{"compound": "SrPd₃Sb", "space_group": "#74", "method": "r2SCAN", "Sr 4d contribution to N(EF) in states per eV per Sr atom": 0.18, "Pd 4d contribution to N(EF) in states per eV per Pd atom": 0.28, "Sb 5s contribution to N(EF) in states per eV per Sb atom": 0.028, "Sb 5p contribution to N(EF) in states per eV per Sb atom": 0.51}
{"compound": "SrZn₂InAl", "space_group": "#107", "method": "r2SCAN", "Sr 4d contribution to N(EF) in states per eV per Sr atom": 0.44, "Zn 3d contribution to N(EF) in states per eV per Zn atom": 0.010, "In 5s contribution to N(EF) in states per eV per In atom": 0.039, "In 5p contribution to N(EF) in states per eV per In atom": 0.54, "Al 3p contribution to N(EF) in states per eV per Al atom": 0.38}
{"compound": "SrPtAs", "space_group": "#187", "method": "r2SCAN", "Sr 4d contribution to N(EF) in states per eV per Sr atom": 0.25, "Pt 5d contribution to N(EF) in states per eV per Pt atom": 0.47, "As 4s contribution to N(EF) in states per eV per As atom": 0.031, "As 4p contribution to N(EF) in states per eV per As atom": 0.60}
{"compound": "TbRhIn", "space_group": "#189", "method": "r2SCAN", "Tb 5d contribution to N(EF) in states per eV per Tb atom": 0.64, "Rh 4d contribution to N(EF) in states per eV per Rh atom": 0.43, "In 5s contribution to N(EF) in states per eV per In atom": 0.038, "In 5p contribution to N(EF) in states per eV per In atom": 0.55}
{"compound": "CaMg9Pt2", "space_group": "I41/amd", "method": "r2SCAN", "Ca 3d contribution to N(EF) in states per eV per Ca atom": 0.91, "Pt 5d contribution to N(EF) in states per eV per Pt atom": 0.22}
{"compound": "Zr₁₂In₃Bi", "space_group": "#47", "method": "r2SCAN", "Zr 4d contribution to N(EF) in states per eV per Zr atom": 1.05, "In 5s contribution to N(EF) in states per eV per In atom": 0.032, "In 5p contribution to N(EF) in states per eV per In atom": 0.29, "Bi 6s contribution to N(EF) in states per eV per Bi atom": 0.029, "Bi 6p contribution to N(EF) in states per eV per Bi atom": 0.26}
{"compound": "SrAu₂Al₂", "space_group": "#139", "method": "r2SCAN", "Sr 4d contribution to N(EF) in states per eV per Sr atom": 0.62, "Au 5d contribution to N(EF) in states per eV per Au atom": 0.097, "Al 3p contribution to N(EF) in states per eV per Al atom": 0.56}
{"compound": "La₃CS₂", "space_group": "#15", "method": "r2SCAN", "La 5d contribution to N(EF) in states per eV per La atom": 0.46, "La 4f contribution to N(EF) in states per eV per La atom": 0.073, "C 2p contribution to N(EF) in states per eV per C atom": 0.14, "S 3p contribution to N(EF) in states per eV per S atom": 0.043}
{"compound": "Ca₂Ir₃PtGa₄", "space_group": "#115", "method": "r2SCAN", "Ca 3d contribution to N(EF) in states per eV per Ca atom": 0.20, "Ir 5d contribution to N(EF) in states per eV per Ir atom": 0.38, "Pt 5d contribution to N(EF) in states per eV per Pt atom": 0.14, "Ga 4s contribution to N(EF) in states per eV per Ga atom": 0.059, "Ga 4p contribution to N(EF) in states per eV per Ga atom": 0.30}
{"compound": "Rb4LiMn3Br12", "space_group": "Im-3m", "method": "r²SCAN+U+rVV10", "Mn 3d contribution to N(EF) in states per eV per Mn atom": 0.34, "Br 4p contribution to N(EF) in states per eV per Br atom": 0.27}
{"compound": "Sc₆Sn₂Si", "space_group": "#189", "method": "r2SCAN", "Sc 3d contribution to N(EF) in states per eV per Sc atom": 0.56, "Sn 5s contribution to N(EF) in states per eV per Sn atom": 0.002, "Sn 5p contribution to N(EF) in states per eV per Sn atom": 0.14, "Si 3p contribution to N(EF) in states per eV per Si atom": 0.058}
{"compound": "Zr₂Rh₂Sn", "space_group": "#127", "method": "r2SCAN", "Zr 4d contribution to N(EF) in states per eV per Zr atom": 0.58, "Rh 4d contribution to N(EF) in states per eV per Rh atom": 0.29, "Sn 5s contribution to N(EF) in states per eV per Sn atom": 0.031, "Sn 5p contribution to N(EF) in states per eV per Sn atom": 0.22}
{"compound": "MoCrMnGa", "space_group": "F-43m", "method": "r2SCAN", "Mo 4d contribution to N(EF) in states per eV per Mo atom": 1.01, "Cr 3d contribution to N(EF) in states per eV per Cr atom": 0.96, "Mn 3d contribution to N(EF) in states per eV per Mn atom": 0.87, "Ga 4s contribution to N(EF) in states per eV per Ga atom": 0.031, "Ga 4p contribution to N(EF) in states per eV per Ga atom": 0.39}
{"compound": "BaRh₂Cu₃", "space_group": "#63", "method": "r2SCAN", "Ba 5d contribution to N(EF) in states per eV per Ba atom": 0.29, "Rh 4d contribution to N(EF) in states per eV per Rh atom": 0.83, "Cu 3d contribution to N(EF) in states per eV per Cu atom": 0.16}
{"compound": "Zr₄GaGe", "space_group": "#97", "method": "r2SCAN", "Zr 4d contribution to N(EF) in states per eV per Zr atom": 0.84, "Ga 4s contribution to N(EF) in states per eV per Ga atom": 0.013, "Ga 4p contribution to N(EF) in states per eV per Ga atom": 0.32, "Ge 4s contribution to N(EF) in states per eV per Ge atom": 0.010, "Ge 4p contribution to N(EF) in states per eV per Ge atom": 0.15}
{"compound": "Nb₁₂AuAl₃", "space_group": "#47", "method": "r2SCAN", "Nb 4d contribution to N(EF) in states per eV per Nb atom": 1.53, "Au 5d contribution to N(EF) in states per eV per Au atom": 0.36, "Al 3p contribution to N(EF) in states per eV per Al atom": 0.38}
{"compound": "CoRh₄Al₅", "space_group": "#123", "method": "r2SCAN", "Co 3d contribution to N(EF) in states per eV per Co atom": 0.42, "Rh 4d contribution to N(EF) in states per eV per Rh atom": 0.24, "Al 3p contribution to N(EF) in states per eV per Al atom": 0.11}
{"compound": "NiZn₂", "space_group": "#63", "method": "r2SCAN", "Ni 3d contribution to N(EF) in states per eV per Ni atom": 0.48, "Zn 3d contribution to N(EF) in states per eV per Zn atom": 0.007}
{"compound": "Sr3CuAg", "space_group": "C2/m", "method": "r2SCAN", "Sr 4d contribution to N(EF) in states per eV per Sr atom": 0.74, "Cu 3d contribution to N(EF) in states per eV per Cu atom": 0.048, "Ag 4d contribution to N(EF) in states per eV per Ag atom": 0.024}
{"compound": "La₃Ni₂Cu₉", "space_group": "#71", "method": "r2SCAN", "La 5d contribution to N(EF) in states per eV per La atom": 0.64, "La 4f contribution to N(EF) in states per eV per La atom": 0.075, "Ni 3d contribution to N(EF) in states per eV per Ni atom": 0.43, "Cu 3d contribution to N(EF) in states per eV per Cu atom": 0.077}
{"compound": "tetragonal Heusler Rh₂MnSb", "method": "r2SCAN", "Rh 4d contribution to N(EF) in states per eV per Rh atom": 0.32, "Mn 3d contribution to N(EF) in states per eV per Mn atom": 0.23, "Sb 5s contribution to N(EF) in states per eV per Sb atom": 0.029, "Sb 5p contribution to N(EF) in states per eV per Sb atom": 0.25}
{"compound": "La4Mg3Ir2", "space_group": "P2/m", "method": "r2SCAN", "La 5d contribution to N(EF) in states per eV per La atom": 0.85, "La 4f contribution to N(EF) in states per eV per La atom": 0.080, "Ir 5d contribution to N(EF) in states per eV per Ir atom": 0.24}
{"compound": "YAu₄Al₈Si", "space_group": "#139", "method": "r2SCAN", "Y 4d contribution to N(EF) in states per eV per Y atom": 0.48, "Au 5d contribution to N(EF) in states per eV per Au atom": 0.045, "Al 3p contribution to N(EF) in states per eV per Al atom": 0.24, "Si 3p contribution to N(EF) in states per eV per Si atom": 0.22}
{"compound": "Eu₂Ge", "space_group": "#62", "method": "r2SCAN", "Eu 5d contribution to N(EF) in states per eV per Eu atom": 0.080, "Eu 4f contribution to N(EF) in states per eV per Eu atom": 0.19, "Ge 4s contribution to N(EF) in states per eV per Ge atom": 0.003, "Ge 4p contribution to N(EF) in states per eV per Ge atom": 0.084}
{"compound": "alpha′-Ag3In", "space_group": "Pm-3m", "method": "r2SCAN", "Ag 4d contribution to N(EF) in states per eV per Ag atom": 0.047, "In 5s contribution to N(EF) in states per eV per In atom": 0.11, "In 5p contribution to N(EF) in states per eV per In atom": 0.57}
{"compound": "TiAuZn", "space_group": "#189", "method": "r2SCAN", "Ti 3d contribution to N(EF) in states per eV per Ti atom": 0.70, "Au 5d contribution to N(EF) in states per eV per Au atom": 0.066, "Zn 3d contribution to N(EF) in states per eV per Zn atom": 0.005}
{"compound": "Sc₆AuP₂Se₃", "space_group": "#12", "method": "r2SCAN", "Sc 3d contribution to N(EF) in states per eV per Sc atom": 0.78, "Au 5d contribution to N(EF) in states per eV per Au atom": 0.056, "P 3p contribution to N(EF) in states per eV per P atom": 0.061, "Se 4p contribution to N(EF) in states per eV per Se atom": 0.080}
{"compound": "Th7Ir3", "space_group": "P63mc", "method": "r2SCAN", "Th 6d contribution to N(EF) in states per eV per Th atom": 0.91, "Th 5f contribution to N(EF) in states per eV per Th atom": 0.31, "Ir 5d contribution to N(EF) in states per eV per Ir atom": 0.26}
{"compound": "Ag₂Au₅Sb", "space_group": "#65", "method": "r2SCAN", "Ag 4d contribution to N(EF) in states per eV per Ag atom": 0.047, "Au 5d contribution to N(EF) in states per eV per Au atom": 0.087, "Sb 5s contribution to N(EF) in states per eV per Sb atom": 0.041, "Sb 5p contribution to N(EF) in states per eV per Sb atom": 0.56}
{"compound": "Sr₂CuAl₂", "space_group": "#71", "method": "r2SCAN", "Sr 4d contribution to N(EF) in states per eV per Sr atom": 0.76, "Cu 3d contribution to N(EF) in states per eV per Cu atom": 0.074, "Al 3p contribution to N(EF) in states per eV per Al atom": 0.50}
{"compound": "La₃Mg₄Cu₄", "space_group": "#71", "method": "r2SCAN", "La 5d contribution to N(EF) in states per eV per La atom": 1.36, "La 4f contribution to N(EF) in states per eV per La atom": 0.14, "Cu 3d contribution to N(EF) in states per eV per Cu atom": 0.076}
{"compound": "Ir2CuSi", "space_group": "Fm-3m", "method": "r2SCAN", "Ir 5d contribution to N(EF) in states per eV per Ir atom": 0.36, "Cu 3d contribution to N(EF) in states per eV per Cu atom": 0.18, "Si 3p contribution to N(EF) in states per eV per Si atom": 0.085}